MACE-MPA-0 (machine-learned potential) predicts that RhMnCaP2 (I-4m2, no. 119) (ε_[100] = +1%, uniaxial) has a lowest Γ-point phonon frequency excluding acoustic modes (imaginary reported as negative) of 143.8 cm⁻¹.

PBEsol gives AuScO2 (R-3m, no. 166) an elastic stiffness constant C13 of 118.6 GPa, an elastic stiffness constant C33 of 387.2 GPa, an elastic stiffness constant C44 of 19.10 GPa, a ν (Hill average) of 0.366, a vL (polycrystal) of 4.992 km s⁻¹ and a polycrystalline transverse sound velocity of 2.292 km s⁻¹.

r2SCAN predicts that Zn4SSeTe2 (Cm, no. 8) (ε_[010] = -3%, uniaxial) has a lowest Γ-point phonon frequency excluding acoustic modes (imaginary reported as negative) of 49.11 cm⁻¹.

HSE06 predicts that Mg2NaRbP2 (P4mm, no. 99) has a theoretical Eg of 1.93 eV.